Calculated properties

According to transition-state theory on HSE06-D3(BJ)//r²SCAN+rVV10, the reaction O-H* + WF6 → O-WF5* + HF (first ligand exchange) on GaAs(110) with Ga-OH and As-H surface groups, one on each top Ga and As atom (in-plane supercell area 1.35 nm²) (remark: r2SCAN+rVV10 missed its lab check on barriers) has a log10 of the rate constant of crossing the barrier in s⁻¹ (from the adsorbed state, 400 °C) of 6.5.

According to transition-state theory on HSE06-D3(BJ)//r²SCAN+rVV10 with a CCSD(T) cluster correction, the etch step (*N)2(*NH)Si(SH) + HCl(g) → (*N)2(*NH)SiCl + H2S(g) (HCl replacing SH) on (0001) surface of β-Si₃N₄ terminated by NH₂ (6.0 nm⁻²) and NH (6.0 nm⁻²) (A_cell = 1.50 nm²) (remark: r2SCAN+rVV10 missed its lab check on barriers; a higher saddle may lie on the way; a lower path may exist; a proton is already shared or passed in the adsorbed state; the saddle may be that of another motion) has a log10 of the rate constant of crossing the barrier in s⁻¹ (from the adsorbed state, 25 °C) of -25.0, a log10 of the rate constant of crossing the barrier in s⁻¹ (from the adsorbed state, 250 °C) of -8.1 and a log10 of the rate constant of crossing the barrier in s⁻¹ (from the adsorbed state, 600 °C) of 0.9.

At the transition-state theory on rev-vdW-DF2//r²SCAN+rVV10 level, the reaction MeOH → OMe* + H* (dissociative adsorption) on bare WO₃(001) in the monoclinic phase (in-plane supercell area 1.08 nm²) (remark: r2SCAN+rVV10 missed its lab check on barriers; the saddle may be that of another motion) shows a log10 of the rate constant of crossing the barrier in s⁻¹ (from the adsorbed state, 400 °C) of 4.5.

According to transition-state theory on ωB97M-V//r²SCAN+rVV10, the reaction MeOH → OMe* + H* (dissociative adsorption) on bare InAs(110) surface (in-plane supercell area 1.57 nm²) (remark: r2SCAN+rVV10 missed its lab check on barriers) has a log10 of the rate constant of crossing the barrier in s⁻¹ (from the adsorbed state, 400 °C) of 0.6.

According to transition-state theory on rev-vdW-DF2//r²SCAN+rVV10, the reaction CH3* + H* → CH4(g) (recombinative desorption) at two bonded surface atoms (In-CH3 and N-H) on otherwise clean GaN(101̄0) surface (in-plane supercell area 1.32 nm²) (remark: r2SCAN+rVV10 missed its lab check on barriers) has a log10 of the rate constant of crossing the barrier in s⁻¹ (700 °C) of 0.2, a log10 of the rate constant of crossing the barrier in s⁻¹ (900 °C) of 2.4 and a log10 of the rate constant of crossing the barrier in s⁻¹ (1100 °C) of 3.9.

At the transition-state theory on r²SCAN+rVV10 level, the etch step *WOCl2 + *Cl → WOCl3(g) (the W is an adatom, and takes Cl from the terrace) on W(110) at a terrace loading of 5.3 Cl/nm² (1.13 nm² slab cell) (remark: not checked against measurements; a higher saddle may lie on the way; the products lie above the transition state; the saddle may be that of another motion) shows a log10 of the rate constant of crossing the barrier in s⁻¹ (25 °C) of 5.5, a log10 of the rate constant of crossing the barrier in s⁻¹ (250 °C) of 8.5 and a log10 of the rate constant of crossing the barrier in s⁻¹ (600 °C) of 10.0.

At the transition-state theory on ωB97M-V//r²SCAN+rVV10 with a CCSD(T) cluster correction level, the reaction O-Sb(OEt)2* + H2O → O-Sb(OH)(OEt)* + EtOH (co-reactant's ligand exchange; following O-H* + Sb(OEt)3 → O-Sb(OEt)2* + EtOH; the grafted Sb is bonded to one O of the surface) on α-cristobalite SiO₂(101) surface with a single-silanol density of 4.9 nm⁻² (in-plane supercell area 1.63 nm²) (remark: r2SCAN+rVV10 missed its lab check on barriers) shows a log10 of the rate constant of crossing the barrier in s⁻¹ (from the adsorbed state, 300 °C) of 4.3 and a log10 of the rate constant of crossing the barrier in s⁻¹ (from the adsorbed state, 400 °C) of 5.5.

At the transition-state theory on RPBE//r²SCAN+rVV10 level, the reaction SiH2Cl* → SiH2* + Cl* (decomposition of an adsorbed fragment; the group's Cl moves to a surface Si atom that is three or more bonds from its site, and its Si atom bonds to a surface Si atom that is two bonds from its site) at the two atoms of one dimer (Si-SiH2Cl and Si-Cl) on otherwise clean Si(001)-(2×1) with one P substituent in the nearest equivalent top site unbonded to the site (in-plane supercell area 2.36 nm²) (remark: r2SCAN+rVV10 missed its lab check on barriers; a state with two lone dangling bonds may have a lower, spin-polarized form; may be too high, as neighbouring dimers tilt alike at a saddle; the reference surface relaxed to a lower form) shows a log10 of the rate constant of crossing the barrier in s⁻¹ (400 °C) of 5.6, a log10 of the rate constant of crossing the barrier in s⁻¹ (600 °C) of 7.1, a log10 of the rate constant of crossing the barrier in s⁻¹ (800 °C) of 7.9 and a log10 of the rate constant of crossing the barrier in s⁻¹ (1000 °C) of 8.6.

At the transition-state theory on r²SCAN+rVV10 level, the reaction GeCl3* + H* → GeCl2* + HCl(g) (elimination from an adsorbed fragment; the group's Cl leaves with the other site's H) at the two atoms of one dimer (Si-GeCl3 and Si-H) on otherwise hydrogen-terminated Si(001)-2×1 surface (A_cell = 2.36 nm²) (remark: not checked against measurements; the products lie above the transition state; the saddle may be that of another motion) shows a log10 of the rate constant of crossing the barrier in s⁻¹ (400 °C) of -6.8, a log10 of the rate constant of crossing the barrier in s⁻¹ (600 °C) of -2.0, a log10 of the rate constant of crossing the barrier in s⁻¹ (800 °C) of 1.1 and a log10 of the rate constant of crossing the barrier in s⁻¹ (1000 °C) of 3.2.

At the transition-state theory on r²SCAN+rVV10 level, the reaction NH3 → NH2* + H* (dissociative adsorption) on bare RuO₂(110) surface (in-plane supercell area 1.18 nm²) (remark: this method missed its lab check on barriers; r2SCAN+rVV10's magnetism here may be an artefact) shows a log10 of the rate constant of crossing the barrier in s⁻¹ (from the adsorbed state, 100 °C) of 6.1, a log10 of the rate constant of crossing the barrier in s⁻¹ (from the adsorbed state, 200 °C) of 7.4, a log10 of the rate constant of crossing the barrier in s⁻¹ (from the adsorbed state, 300 °C) of 8.3 and a log10 of the rate constant of crossing the barrier in s⁻¹ (from the adsorbed state, 400 °C) of 8.9.

According to transition-state theory on ωB97M-V//r²SCAN+rVV10, the ligand transfer F* + Ti(NMe2)4 → NMe2* + TiF(NMe2)3, which hands NMe2 to a top Hf atom (originally bonded to 6 F) on (100) facet of HfF₄ (1.52 nm² slab cell) (remark: r2SCAN+rVV10 missed its lab check on barriers; a higher saddle may lie on the way; a lower path may exist; the products lie above the transition state) has a log10 of the rate constant of crossing the barrier in s⁻¹ (from the adsorbed state, 150 °C) of 10.3, a log10 of the rate constant of crossing the barrier in s⁻¹ (from the adsorbed state, 250 °C) of 10.9 and a log10 of the rate constant of crossing the barrier in s⁻¹ (from the adsorbed state, 350 °C) of 11.2.

According to transition-state theory on rev-vdW-DF2//r²SCAN+rVV10, the reaction B(C2H5)3(g) → B(C2H5)2* + C2H5* (dissociative adsorption; B(C2H5)2 goes to the N atom and C2H5 to the Ga atom) at two top atoms that face each other across a trough (bare Ga and bare N) on clean GaN (101̄0) facet (in-plane supercell area 1.32 nm²) (remark: r2SCAN+rVV10 missed its lab check on barriers) has a log10 of the rate constant of crossing the barrier in s⁻¹ (from the adsorbed state, 700 °C) of 10.2, a log10 of the rate constant of crossing the barrier in s⁻¹ (from the adsorbed state, 900 °C) of 10.7 and a log10 of the rate constant of crossing the barrier in s⁻¹ (from the adsorbed state, 1100 °C) of 11.1.